Calculated properties

Calculations on NaCaCr2O6 (Pc) with a study of an altermagnet's splitting in HSE06 (with r²SCAN+U's k-mesh correction) (remark: from a coarse k-mesh) yield a HSE06 mean altermagnetic band splitting of 0.007 eV.
Calculations on CrVI2Cl2 (C2/c, #15) with a test of r²SCAN+U+rVV10's magnetic order (no splitting calculated) yield a HSE06 mean altermagnetic band splitting of 0.000 eV.
Calculations on dicalcium ruthenate (Pbca, #61) with HSE06 yield a HSE06 mean altermagnetic band splitting of 0.000 eV.
With a study of an altermagnet's splitting in HSE06 (with r²SCAN+U's k-mesh correction), we obtain for MnFeAsO6 (P-42_1m, #113) (remark: from a coarse k-mesh) a HSE06 mean altermagnetic band splitting of 0.130 eV.
With a test of r²SCAN's magnetic order (no splitting calculated), we obtain for KMnO2 (C2/m, #12) a HSE06 mean altermagnetic band splitting of 0.000 eV.
With a study of an altermagnet's splitting in HSE06 (with r²SCAN's k-mesh correction), we obtain for NbTcO4 (I4_1md, #109) (remark: from a coarse k-mesh) a HSE06 mean altermagnetic band splitting of 0.138 eV.
Calculations on CoBO3 (R-3c, #167) with a test of r²SCAN+U's magnetic order (no splitting calculated) yield a HSE06 mean altermagnetic band splitting of 0.000 eV.
With a test of r²SCAN's magnetic order (no splitting calculated), we obtain for RbCuCl2F (I4/mcm, #140) a HSE06 mean altermagnetic band splitting of 0.000 eV.
Calculations on MgReO3 (R3c, #161) with a study of an altermagnet's splitting in HSE06 (with r²SCAN's k-mesh correction) (remark: from a coarse k-mesh) yield a HSE06 mean altermagnetic band splitting of 0.043 eV.
Calculations on MnBrCl (Pmn21) with a study of an altermagnet's splitting in HSE06 (with r²SCAN's k-mesh correction) (remark: from a coarse k-mesh) yield a HSE06 mean altermagnetic band splitting of 0.073 eV.
Calculations on ReCl5 (C2/c) with a test of r²SCAN+rVV10's magnetic order (no splitting calculated) yield a HSE06 mean altermagnetic band splitting of 0.000 eV.
Calculations on Li2Mn2OS2 (I4/mmm, #139) with a study of an altermagnet's splitting in HSE06 (with r²SCAN's k-mesh correction) yield a HSE06 mean altermagnetic band splitting of 0.558 eV.
Calculations on CsReF6 (P-1) with a test of r²SCAN+rVV10's magnetic order (no splitting calculated) yield a HSE06 mean altermagnetic band splitting of 0.000 eV.
With a study of an altermagnet's splitting in HSE06 (with r²SCAN's k-mesh correction), we obtain for NiPd2F6 (P4_2/mnm, #136) (remark: from a coarse k-mesh) a HSE06 mean altermagnetic band splitting of 0.040 eV.
With a study of an altermagnet's splitting in HSE06 (with r²SCAN+U's k-mesh correction), we obtain for KV2F5 (Imm2, #44) (remark: from a coarse k-mesh) a HSE06 mean altermagnetic band splitting of 0.005 eV.
Calculations on ZnCoO2 (Pna2_1, #33) with a study of an altermagnet's splitting in HSE06 (with r²SCAN+U's k-mesh correction) yield a HSE06 mean altermagnetic band splitting of 0.009 eV.
With a study of an altermagnet's splitting in HSE06 (with r²SCAN's k-mesh correction), we obtain for MnFe2Sn2O7(OH)3 (Pmn2_1, #31) (remark: from a coarse k-mesh) a HSE06 mean altermagnetic band splitting of 0.116 eV.
With a study of an altermagnet's splitting in HSE06 (with r²SCAN+U's k-mesh correction), we obtain for NaCoF4 (P21/c) a HSE06 mean altermagnetic band splitting of 0.018 eV.
With a test of r²SCAN's magnetic order (no splitting calculated), we obtain for RaV2H6 (Fd-3m, #227) a HSE06 mean altermagnetic band splitting of 0.000 eV.
Calculations on monoclinic cupric fluoride with a test of r²SCAN's magnetic order (no splitting calculated) yield a HSE06 mean altermagnetic band splitting of 0.000 eV.
With a test of r²SCAN+U's magnetic order (no splitting calculated), we obtain for ilmenite-type sodium manganese trichloride a HSE06 mean altermagnetic band splitting of 0.000 eV.
With a test of r²SCAN+rVV10's magnetic order (no splitting calculated), we obtain for RbVP2S7 (C2, #5) a HSE06 mean altermagnetic band splitting of 0.000 eV.
Calculations on FeScO2(OH)2 (Fdd2, #43) with a study of an altermagnet's splitting in HSE06 (with r²SCAN+U's k-mesh correction) yield a HSE06 mean altermagnetic band splitting of 0.081 eV.
Calculations on CdI2-type vanadium diiodide with a test of r²SCAN+U+rVV10's magnetic order (no splitting calculated) yield a HSE06 mean altermagnetic band splitting of 0.000 eV.